DFT results

[transition-state theory on rev-vdW-DF2//r²SCAN+rVV10] W(110) surface covered by half a monolayer of oxygen on triply coordinated sites in a (2×1) pattern, reaction Ru(EtCp)2 → C14H17Ru* + H* (by C-H scission, on the surface's metal atoms; Ru(EtCp)2 = bis(ethylcyclopentadienyl)ruthenium) at a full inhibitor layer of (dimethylamino)trimethylsilane (bound by SiMe3(NMe2) → SiC3H9* + C2H6N*; 1.2 per nm²), less one molecule per cell,, 1.70 nm² surface unit cell, gas-phase pressure of 10 Pa (remark: not checked against measurements; with estimated vibrations): Arrhenius parameter E_a for the rate constant from the adsorbed state at 250 °C = 0.66 eV, log10 of the first-order rate constant for reaction of the adsorbed species, in s⁻¹, at 250 °C = 7.1, log10 of the backward rate constant (s⁻¹) at 250 °C = 7.5, log10 of the probability of reaction per gas-surface collision at 250 °C = -2.5
[transition-state theory on rev-vdW-DF2//r²SCAN+rVV10] bare Cu(111) slab, reaction Ru(EtCp)2 → C14H17Ru* + H* (by C-H scission; Ru(EtCp)2 = bis(ethylcyclopentadienyl)ruthenium) at a full inhibitor layer of 1,2-ethanedithiol (bound by ethanedithiol → C2H5S2* + ½ H2; 6.1 per nm²), less one molecule per cell,, 1.48 nm² surface unit cell, gas-phase pressure of 10 Pa (remark: not checked against measurements; assumes that the H is carried off; the inhibitors move aside, over an unknown barrier; the reference layer relaxed to a lower form; with estimated vibrations): log10 of the net rate per site in s⁻¹ at 150 °C, ignoring competing reactions = -12.6, log10 of the net rate per site in s⁻¹ at 250 °C, ignoring competing reactions = -10.3, log10 of the net rate per site in s⁻¹ at 350 °C, ignoring competing reactions = -8.7
[r²SCAN+rVV10] (-111) facet of monoclinic HfO2 bearing 2.3 terminal and 2.3 bridging hydroxyl (OH) groups per square nanometer, reaction O-H* + MoF6 → O-MoF5* + HF (with that O pulled off the surface), 1.31 nm² periodic slab model (remark: this method missed its lab check on barriers; a lower path may exist; includes a rearrangement of the surface; the adsorbed and transition states count from slightly different forms of the surface; the adsorbed molecule has a nearly broken bond): energy barrier with respect to the adsorbed state = 0.74 eV
[transition-state theory on r²SCAN+rVV10] bare Ru(0001) slab, reaction [C6H6N]* + Hf(MeCp)2Me2 → Me* + [C6H6N]Hf(MeCp)2Me* (Hf(MeCp)2Me2 = dimethylbis(methylcyclopentadienyl)hafnium) at a full inhibitor layer of aniline (bound by aniline → C6H6N* + ½ H2; 1.9 per nm²), 1.57 nm² surface unit cell, gas-phase pressure of 10 Pa (remark: not checked against measurements; an unconfirmed saddle; with estimated vibrations): log10 of the frequency factor for reaction of the adsorbed molecule in s⁻¹ at 250 °C = 11.8, log10 of the first-order rate constant for reaction of the adsorbed species, in s⁻¹, at 250 °C = 10.3